First-principles data

We ran DFT (PBEsol) on the (011) surface of FeNi2Ge3 [Pnma] and found that its work function is 4.6 eV. When the (100) surface of Cs10CrO5(N3)5F [P1] (no spin) is calculated with r2SCAN+rVV10 (remark: perhaps lowered by a distortion), the surface energy γ is 0.3 J/m^2. We ran HSE06 hybrid DFT on Co2SiO4 [Fddd, No. 70] and found that its calculated energy gap is 4.2 eV. When BaY3InSi2 [P21/c, No. 14] is calculated with r2SCAN meta-GGA, the cell volume per atom is 28 Å³ per atom. When Cu2ScAlO4 [P21/m, No. 11] is calculated with r2SCAN meta-GGA, the magnetization M is 0.0 Bohr magnetons per atom. We ran r2SCAN meta-GGA on ZnAu2GeS4 [I-4] and found that its bulk elastic modulus is 51 GPa. When TiMnSn4 [P6222, No. 180] is calculated with r2SCAN meta-GGA, the formation enthalpy is -0.1 eV atom⁻¹. When orthorhombic NiSe2 is calculated with r2SCAN+rVV10, the calculated energy gap is 0.2 eV.